Calculations on O substituting for Al in an off-center position in cubic Mo3Al (space group Pm-3n, No. 223) with r2SCAN + defect scattering theory (remark: not checked against measurements) yield a specific residual resistivity (dilute limit) of 30.9 μΩ cm per at.%.

Calculations on interstitial H in rutile SnO2 (space group P42/mnm) (charge +1, Cs symmetry) with HSE06 at r2SCAN's lattice yield a H–O bond length at the defect of 0.982 Å and a H...O separation between the hydrogen of the defect and the closest acceptor it points towards of 2.084 Å.